Simulation summary

Cu2Ge2Mg in I4/mmm | r2SCAN | ρ_calc 6.13 g/cm^3 | formation energy with respect to competing phases 112 meV atom⁻¹ | cohesive energy per atom 3.47 eV/atom | total DOS at the Fermi energy 0.31 per eV per atom
Ca2LaZn in I4/mmm | r2SCAN+rVV10 | ρ_calc 3.54 g/cm^3 | formation energy with respect to competing phases 13 meV atom⁻¹ | cohesive energy per atom 2.73 eV/atom | total DOS at the Fermi energy 0.74 per eV per atom
HfSbTi in Pnma | r2SCAN | ρ_calc 9.55 g/cm^3 | formation energy with respect to competing phases -38 meV atom⁻¹ | cohesive energy per atom 5.12 eV/atom | total DOS at the Fermi energy 0.55 per eV per atom
CdCu2GeS3Se in Cm | r2SCAN | ρ_calc 4.93 g/cm^3 | formation energy with respect to competing phases 13 meV atom⁻¹ | cohesive energy per atom 3.50 eV/atom
Sc3BO6 in Pnma | r2SCAN+rVV10 | ρ_calc 3.73 g/cm^3 | formation energy with respect to competing phases 32 meV atom⁻¹ | cohesive energy per atom 7.19 eV/atom
B5CdK3O10 in P21/c | r2SCAN | ρ_calc 2.88 g/cm^3 | formation energy with respect to competing phases 2 meV atom⁻¹ | cohesive energy per atom 5.72 eV/atom
Au8Zn2Sb in C2/m | r2SCAN | ρ_calc 15.42 g/cm^3 | formation energy with respect to competing phases 51 meV atom⁻¹ | cohesive energy per atom 3.02 eV/atom | total DOS at the Fermi energy 0.27 per eV per atom
Bi2O2Te in I4/mmm | r2SCAN | ρ_calc 9.43 g/cm^3 | formation energy with respect to competing phases -7 meV atom⁻¹ | cohesive energy per atom 3.46 eV/atom
In3Sb3Sc10 in P-62m | r2SCAN | ρ_calc 5.15 g/cm^3 | formation energy with respect to competing phases -1 meV atom⁻¹ | cohesive energy per atom 4.18 eV/atom | total DOS at the Fermi energy 0.51 per eV per atom
RbAu(SeO4)2 in C2/m | optB86b-vdW | ρ_calc 5.02 g/cm^3 | formation energy with respect to competing phases 13 meV atom⁻¹
Al3N2Sc9 in P4/mmm | r2SCAN | ρ_calc 3.30 g/cm^3 | formation energy with respect to competing phases 18 meV atom⁻¹ | cohesive energy per atom 4.96 eV/atom | total DOS at the Fermi energy 0.50 per eV per atom
chalcopyrite AlCuS2 | r2SCAN | ρ_calc 3.50 g/cm^3 | formation energy with respect to competing phases -64 meV atom⁻¹ | cohesive energy per atom 4.32 eV/atom; vs experimental value: density 3.47 g/cm³ (chalcopyrite)
Ca7HgO88Ta32 in P312 | r2SCAN | ρ_calc 7.73 g/cm^3 | formation energy with respect to competing phases 1 meV atom⁻¹ | cohesive energy per atom 7.22 eV/atom
Ru2Ta in P-3m1 | r2SCAN | ρ_calc 14.13 g/cm^3 | formation energy with respect to competing phases 151 meV atom⁻¹ | cohesive energy per atom 7.06 eV/atom | total DOS at the Fermi energy 0.89 per eV per atom
AgSbTe in Pnma | r2SCAN+rVV10 | ρ_calc 6.07 g/cm^3 | formation energy with respect to competing phases 64 meV atom⁻¹ | cohesive energy per atom 2.84 eV/atom | total DOS at the Fermi energy 0.08 per eV per atom
CdHf in P4/nmm | r2SCAN | ρ_calc 11.34 g/cm^3 | formation energy with respect to competing phases -13 meV atom⁻¹ | cohesive energy per atom 3.81 eV/atom | total DOS at the Fermi energy 0.50 per eV per atom
Ba2NiO6U in Fm-3m | r2SCAN+U | ρ_calc 7.61 g/cm^3 | formation energy with respect to competing phases -11 meV atom⁻¹
Cd3BeTe4 in P-43m | r2SCAN+rVV10 | ρ_calc 5.69 g/cm^3 | formation energy with respect to competing phases 29 meV atom⁻¹ | cohesive energy per atom 2.69 eV/atom
AgAl3As2Te2 in Cmm2 | r2SCAN+rVV10 | ρ_calc 4.71 g/cm^3 | cohesive energy per atom 3.59 eV/atom
Ga2LiMg in I4/mmm | r2SCAN+rVV10 | ρ_calc 4.25 g/cm^3 | formation energy with respect to competing phases 51 meV atom⁻¹ | cohesive energy per atom 2.60 eV/atom | total DOS at the Fermi energy 0.28 per eV per atom
AgF4Mn in P21/c | r2SCAN | ρ_calc 5.08 g/cm^3
Sc3HgN in Pm-3m | r2SCAN | ρ_calc 6.70 g/cm^3 | formation energy with respect to competing phases -106 meV atom⁻¹ | cohesive energy per atom 4.71 eV/atom | total DOS at the Fermi energy 0.16 per eV per atom
LiO5Sc4 in I4/m | r2SCAN+rVV10 | ρ_calc 4.25 g/cm^3 | formation energy with respect to competing phases 33 meV atom⁻¹ | cohesive energy per atom 6.52 eV/atom | total DOS at the Fermi energy 0.29 per eV per atom
CdIn2S2Se2 in F-43m | r2SCAN | ρ_calc 5.36 g/cm^3 | formation energy with respect to competing phases 23 meV atom⁻¹ | cohesive energy per atom 3.15 eV/atom
Zr3C2H in P-3m1, spin polarization neglected | r2SCAN | ρ_calc 6.37 g/cm^3 | cohesive energy per atom 6.60 eV/atom
NiAs-type VP in P63/mmc | r2SCAN+rVV10 | ρ_calc 4.91 g/cm^3 | formation energy with respect to competing phases -59 meV atom⁻¹ | cohesive energy per atom 5.17 eV/atom | total DOS at the Fermi energy 0.38 per eV per atom; vs experimental value: density 5 g/cm³ (specific gravity)
CuErGe in P63mc | PBEsol | ρ_calc 9.49 g/cm^3 | formation energy with respect to competing phases -57 meV atom⁻¹ | total DOS at the Fermi energy 0.14 per eV per atom
Cd15Cu32FeO64 in I-4 | r2SCAN+U | ρ_calc 6.73 g/cm^3 | formation energy with respect to competing phases 11 meV atom⁻¹ | total DOS at the Fermi energy 0.08 per eV per atom
C2VZr in R-3m | r2SCAN | ρ_calc 6.34 g/cm^3 | formation energy with respect to competing phases 147 meV atom⁻¹ | cohesive energy per atom 7.05 eV/atom | total DOS at the Fermi energy 0.43 per eV per atom
GaN5O14 in C2 | r2SCAN+rVV10 | ρ_calc 2.49 g/cm^3 | formation energy with respect to competing phases -10 meV atom⁻¹ | cohesive energy per atom 3.81 eV/atom
Ca2N2Ti in P-3m1 | r2SCAN+rVV10 | ρ_calc 3.34 g/cm^3 | formation energy with respect to competing phases 119 meV atom⁻¹ | cohesive energy per atom 5.05 eV/atom | total DOS at the Fermi energy 0.37 per eV per atom
HgNa2Se4Si in I-42m | r2SCAN+rVV10 | ρ_calc 5.20 g/cm^3 | formation energy with respect to competing phases 27 meV atom⁻¹ | cohesive energy per atom 3.12 eV/atom